Calculated properties

formula; symmetry; functional; density [g/cm³]; energy above competing phases [meV/atom]; states at Fermi level [per eV per atom]
orthorhombic Tb2Ni2Al; Immm, orthorhombic; r2SCAN; 8.25; -11; 0.58